When the etch step CH3F(g) → CH3 (on 1 O) + F (on 1 Ti) (CH3F breaking its C-F bond) on clean rutile TiO2(110) surface (1.15 nm² cell) is calculated with rev-vdW-DF2//r2SCAN+rVV10 (remark: not checked against measurements; sensitive to the slab's thickness), the intrinsic barrier from the adsorbed state is 1.73 eV, the TS energy relative to separated reactants is 1.11 eV and the Eb,rev is 2.75 eV.
We ran RPBE//r2SCAN+rVV10 on the reaction HfCpCl3 → Hf(C5H5)Cl2* + Cl* (HfCpCl3 = trichloro(cyclopentadienyl)hafnium) on bare platinum(111) (1.07 nm² cell) (remark: r2SCAN+rVV10 missed its lab check on barriers; its electronic state is in doubt) and found that its transition-state energy relative to the adsorbed state is 0.19 eV and its TS energy relative to separated reactants is 0.82 eV.
We ran HSE06-D3(BJ)//r2SCAN+rVV10 on the reaction SiHCl3(g) → SiCl3* + H* (dissociative adsorption) at two neighbouring rebonded atoms at a step's foot (bare Si and bare Si) on clean 2×1-reconstructed Si(001) surface containing rebonded SB steps (4.73 nm² cell) (remark: r2SCAN+rVV10 missed its lab check on barriers; a structure isn't fully relaxed; the steps were kept buckled, though a level form with spins is lower in some methods) and found that its forward reaction barrier from the adsorbed state is 0.13 eV, its transition state energy with respect to the isolated reactants is -0.53 eV, its energy barrier of the reverse step is 2.32 eV and its overall reaction barrier, maximum energy rise from any state to a subsequent state is 0.13 eV.
We ran r2SCAN+rVV10 on the reaction Si3H8(g) + H* → Si2H5* + SiH4(g) (exchange with a surface group; the molecule's Si atom gives one of its own H atoms to the leaving group, and takes the surface's) at a surface Ge atom next to Si on H-covered Si(001)-2×1 (2.36 nm² cell) (remark: not checked against measurements) and found that its forward reaction barrier from the adsorbed state is 1.83 eV, its transition state energy with respect to the isolated reactants is 1.40 eV, its activation energy of the reverse reaction starting from the adsorbed products is 2.11 eV and its overall barrier height, largest energy difference between any state and a later, higher one, counting desorption is 1.83 eV.
When the reaction BuSH → SBu* + H* (by S-H scission, opening one of the surface's Si-O bonds; BuSH = butanethiol) on low-cristobalite SiO2(101) carrying 4.9 surface-bound NH2 species per nm² (1.63 nm² cell) is calculated with optB88-vdW//r2SCAN+rVV10 (remark: r2SCAN+rVV10 missed its lab check on barriers; the slab has a lower form; the surface is metastable, as it has a lower form), the transition-state energy relative to the adsorbed state is 1.98 eV and the TS energy relative to separated reactants is 1.18 eV.
When the reaction Hf-O + H2O → Hf-OH + H-O of one molecule with one Hf-O bond in HfO2 (amorphous) (at the bond with the lowest transition state found) is calculated with r2SCAN on r2SCAN+rVV10 geometries (remark: barely checked against measurements; a learned potential made the glass; probably about 0.2 eV too low, to judge by coupled cluster on molecules; the search is unsure in glasses with a metal; the molecule may have easier ways to react; the attacked bond doesn't fully break), the activation energy Ea from the lowest-energy pre-reaction state at the bond is 0.21 eV.
When the etch step ClF3(g) → ClF2 (near the surface, with no covalent bond to it) + F (on 1 C), where the ClF2 is held as an anion (ClF3 breaking its Cl-F bond) on free sheet of graphene (1.30 nm² cell) is calculated with r2SCAN+rVV10 (remark: not checked against measurements), the energy barrier from the start of the reaction path is 0.31 eV, the TS energy relative to separated reactants is -0.11 eV and the Eb,rev is 0.50 eV.
We ran RPBE//r2SCAN+rVV10 on the etch step *Al + *OH + HCl(g) + H2O(g) → *Al-Cl + H2O(g) + H2O(g) (HCl turning OH into H2O, with H2O as the proton's relay) on amorphous Al2O3 with 7.2 OH per nm² (1.11 nm² cell) (remark: not checked against measurements; a barrierless path may exist; a higher saddle may lie on the way; one patch of a glass that a learned potential made; other bonds change too; the saddle covers only a later part of the step; the saddle may be that of another motion; the surface is metastable, as it has a lower form) and found that its activation energy from an intermediate is 0.07 eV, its TS energy relative to separated reactants is -0.59 eV and its maximum energy climb along the path through desorption, from any state to a later one is 0.30 eV.